Simulation summary

compound; space group; system; theory; remark; result
Al2La; Fd-3m; 0.2 at.% excess La; RPBE + transition-state theory with r2SCAN vibrations; "the same calculation in r2SCAN missed its lab check on diffusion in compounds; a lower path may exist"; "Arrhenius activation energy at 300 °C of the net-transport (not tracer) diffusivity of whole formula units 1.50 eV; log10 of the net-transport (not tracer) diffusivity of whole formula units in cm²/s at 100 °C -24.9; log10 of the net-transport (not tracer) diffusivity of whole formula units in cm²/s at 300 °C -17.8; log10 of the net-transport (not tracer) diffusivity of whole formula units in cm²/s at 400 °C -15.9"
interstitial H in amorphous In-Ga oxide (In:Ga = 1:5); -; charge -1, as a hydroxyl whose O is bonded to In at 2.13 Å, In at 2.23 Å, with the next O 1.99 Å from H; r²SCAN; "a learned potential made the glass; this method's wavenumbers just missed their lab check"; "harmonic O-H stretch wavenumber 3563 cm-1; O-H bond length 0.974 Å; Bader charge of H 0.60 e"
B at the Σ5 twist boundary on the (001) plane of bcc Mo; -; interstitial segregant, 2.01 atoms/nm² of boundary; r²SCAN; -; "shortest B-Mo distance 2.17 Å; Bader charge of the B solute -1.09 e; expansion normal to the boundary, relative to the clean one 0.12 Å"
ZrO2 in the tetragonal P42/nmc phase with 3.12% tellurium substitution on the cation sublattice; -; cell and ions relaxed to zero stress, single Zr31TeO64 SQS cell; DFT-LDA; the same calculation in r2SCAN+rVV10 missed its lab check; energy relative to the polar Pca21 phase 18.8 meV per formula unit
gas-phase reaction e + WF3Cl2 → WF3Cl + Cl⁺ + 2e; -; -; r2SCAN-D4//ωB97X-D3(BJ); "not checked against measurements; a ground state's spin is unsure"; thermochemical threshold energy at 0 K 16.63 eV
diamond cubic silicon; Fd-3m, cubic; H-Se pair (H_{i}–Se_{Si}), charge +1, C3v symmetry, local vibrational mode: the 2nd highest of 2, a bend or wag of H across its bond to Si, 2-fold degenerate; RPBE at r2SCAN's lattice; -; harmonic wavenumber (64-site cell, one k-point) 771 cm-1
gas-phase dissociation SiI(NMe2)3 → Si(NMe2)3 + I; -; -; B2GP-PLYP-D3(BJ)//ωB97X-D3(BJ); not checked against measurements; bond dissociation energy at 0 K 3.60 eV
hexagonal lanthanum oxide; P-3m1, trigonal; vacancy-N pair (v_{La}–N_{O}), charge +1, spin 1/2, on the O site with 4 La at a mean 2.39 Å, about C1 symmetry, nucleus: O with 1 N at 1.37 Å and 3 La at 2.55 to 2.58 Å, 1.37 Å from the atom with the most spin; r2SCAN on HSE06 geometries; in a test radical the isotropic part was over 25% off the all-electron value; "isotropic ¹⁷O hyperfine coupling a -23.1 MHz; axial ¹⁷O hyperfine coupling b (A∥ = a + 2b) -24.8 MHz"
initially bare α-Al2O3(0001), after replacing 2.9 O per nm² by 2 Br each; -; 1.37 nm² cell; r2SCAN+rVV10; "a rebuilt layer, which a real surface needn't reach; from a provisional projection"; "mean ICOHP of the intact back bonds to O before the modification (surface Al bonded to 1 Br of the added atoms) -6.18 eV; mean ICOHP of the intact back bonds to O after the modification (surface Al bonded to 1 Br of the added atoms) -5.52 eV"
isolated Hf atom on suspended pristine bilayer SiO2 (hexagonal); -; -; RPBE on r2SCAN+rVV10 geometries; "the same calculation in r2SCAN+rVV10 missed its lab check; a lower state that displaces an atom of the sheet isn't counted"; binding energy (at its deepest site, against the free atom, positive if bound) 1.25 eV
gas-phase dissociation AlMe2(OH2) → AlMe2 + H2O; -; -; B2GP-PLYP-D3(BJ)//ωB97X-D3(BJ); not checked against measurements; bond dissociation energy at 0 K 0.49 eV
the gas-phase dissociative ionization e⁻ + TiCl3I → TiCl3⁺ + I + 2 e⁻; -; -; ωB97M-V//ωB97X-D3(BJ); not checked against measurements; thermochemical threshold energy at 0 K 11.20 eV
the gas-phase reaction Zr(CH2Ph)(NMe2)3 → Zr(NMe2)3 + CH2Ph; -; -; PBE0-D3(BJ); -; "Zr-C distance to the leaving ligand in the reactant 2.297 Å; total Wiberg-Mayer bond order to the leaving ligand 0.66; relaxed force constant of the bond that breaks 145 N/m; Bader charge on the leaving ligand in the reactant -0.61 e; electronic dissociation energy to unrelaxed fragments 330 kJ/mol"
low-density a-InGaZnO4 (ρ = 5.24 g/cm³); -; In atom (bonded to 5 O at 2.05 to 2.23 Å), pristine structure from quench run 8; r2SCAN with semicore states; "such values missed their lab check, which had only other elements; a learned potential made the glass"; quadrupole coupling C_Q of ¹¹⁵In 270 MHz
gaseous InH3; -; name: indium trihydride; binary-encounter-Bethe (BEB) theory on Hartree-Fock orbitals with an ωB97M-V threshold; not checked against measurements; "total electron-impact ionization cross section at 12 eV 0.401 Å²; total electron-impact ionization cross section at 15 eV 1.28 Å²; total electron-impact ionization cross section at 20 eV 2.65 Å²; total electron-impact ionization cross section at 30 eV 4.19 Å²; total electron-impact ionization cross section at 50 eV 5.39 Å²; total electron-impact ionization cross section at 70 eV 5.56 Å²"
Ru at the Rh(111)/α-Al2O3(0001) coincidence interface with Al-terminated α-Al2O3; -; most stable solute position, Γ = 1/0.75 atoms/nm², 3:1 interface supercell, twisted by 30°, Al2O3 lattice strained -2.2% and -2.2%; r²SCAN; "an idealized interface, with no sites tried inside the Al2O3; the host has moments that may be an artifact"; "shortest Ru-Rh distance from the solute 2.63 Å; Bader charge of the Ru solute 0.27 e; Hirshfeld magnetic moment of the Ru solute 0.03 μB; Voronoi volume of the Ru solute 13.3 Å³"